Calculated properties

| crystal | space group | method | remark | depth of the n-type pinning level below E_C [eV] |
|---|---|---|---|---|
| triclinic Nb2MoO8 | P1, triclinic | r2SCAN with HSE06 band edges | - | 0.59 |
| tetragonal YNbO4 | I4_1/a, tetragonal | r2SCAN with HSE06 band edges | only lower bounds | 0.60 |
| orthorhombic Mg2SiO4 | Cmc2_1, orthorhombic | r2SCAN with HSE06 band edges | - | 2.30 |